Calculations on double perovskite CuO6Sr2Te with SevenNet-0 (machine-learned potential) yield a ΔHf of -1.8 eV per atom.
Calculations on O6SnSrTi2 [P4/mmm] with DFT-PBEsol yield a ΔHf of -2.8 eV per atom.
Calculations on CaO2Zn [P3m1] with MACE-MPA-0 (machine-learned potential) yield a ΔHf of -2.2 eV per atom.
With rev-vdW-DF2, we obtain for NbS4Se4Sn2Zr [P3m1] a ΔHf of -0.8 eV per atom.
With DFT (LDA), we obtain for Al2BiGaO6 [Pm] (remark: doubtful: it includes the strain energy of another functional's geometry) a ΔHf of -2.5 eV per atom.
With PET-OMat-S (machine-learned potential), we obtain for Lu2Pd2Si [P4/mbm] a ΔHf of -0.8 eV per atom.
Calculations on MgZnO2 [P3m1] with MACE-MPA-0+D3(BJ) (machine-learned potential) yield a ΔHf of -2.2 eV per atom.
Calculations on Cd3Zn2S3Se2 [R3m] with DFT (LDA) (remark: doubtful: it includes the strain energy of another functional's geometry) yield a ΔHf of -0.7 eV per atom.
With DFT-PBE, we obtain for eta-carbide CNi6W6 a ΔHf of -0.1 eV per atom.
With DFT (r2SCAN), we obtain for rocksalt TeY [Fm-3m] a ΔHf of -1.5 eV per atom.
Calculations on In2Ga2S2TeSe [P3] with PBE+D3(BJ) yield a ΔHf of -0.5 eV per atom.
Calculations on Br5KSn2 [I4/mcm] with DFT (r2SCAN) yield a ΔHf of -1.3 eV per atom.
Calculations on Bi2Ca2Se5 [P-3m1] with DFT (LDA) yield a ΔHf of -1.1 eV per atom.
With DFT-PBE, we obtain for O4TiV [Cmmm] a ΔHf of -2.7 eV per atom.
Calculations on Ge2NbSi2Ti3 [Pmmm] with DFT-PBEsol yield a ΔHf of -0.5 eV per atom.
Calculations on V3Ge [P63/mmc] with DFT (r2SCAN) yield a ΔHf of -0.3 eV per atom. When V3Ge (cubic, Pm-3n) is measured, the formation enthalpy is -141.2 kJ/mol, or -0.3659 eV/atom (298 K).
With DFT (LDA), we obtain for Y3ScHg4 [Im-3m] a ΔHf of -0.6 eV per atom.
With DFT (LDA), we obtain for O4SnTe [Cmmm] (remark: doubtful: it includes the strain energy of another functional's geometry) a ΔHf of -1.5 eV per atom.
With LAK, we obtain for alpha-AsMn [P6_3/mmc] (remark: doubtful: it includes the strain energy of another functional's geometry) a ΔHf of -0.3 eV per atom. Measurements on it find a formation enthalpy of -13.7 kcal/mol (298 K).
Calculations on B2GeMnV4 [I4/mcm] with DFT-PBE yield a ΔHf of -0.6 eV per atom.
Calculations on a two-dimensional (2D) nanosheet of Ge2Sb2Te with DFT-PBEsol yield a ΔHf of 0.3 eV per atom.
Calculations on LuNbO4 [P-4m2] with LAK yield a ΔHf of -3.2 eV per atom.
Calculations on Co7Ge6Ti4 [Im-3m] with DFT (r2SCAN) (remark: doubtful: it includes the strain energy of another functional's geometry) yield a ΔHf of -0.4 eV per atom.
With PW91, we obtain for MoReSe4 [P-6m2] (remark: doubtful: it includes the strain energy of another functional's geometry) a ΔHf of -0.3 eV per atom.
Calculations on HfO4Sn [I4_1md] with DFT (r2SCAN) (remark: doubtful: it includes the strain energy of another functional's geometry) yield a ΔHf of -2.9 eV per atom.
With DFT-PBE, we obtain for InMo2Te8Zr2 [Imm2] a ΔHf of -0.5 eV per atom.
Calculations on HfNiSi2Ti [I-4m2] with DFT (r2SCAN) (remark: doubtful: it includes the strain energy of another functional's geometry) yield a ΔHf of -0.5 eV per atom.
With PBE+U, we obtain for BiCrO5Sn [C2/m] a ΔHf of -1.7 eV per atom.
With DFT (LDA), we obtain for C2Ge2Nb3Sn [P3m1] a ΔHf of 0.5 eV per atom.
With MACE-MPA-0 (machine-learned potential), we obtain for Cd2Sn2S2TeSe [Pmm2] a ΔHf of -0.4 eV per atom.
With DFT-PBE, we obtain for NbSbTe5 [Pm] a ΔHf of 0.1 eV per atom.
With DFT-PBEsol, we obtain for ordered InAs0.4Sb0.6 [R3m] a ΔHf of -0.1 eV per atom.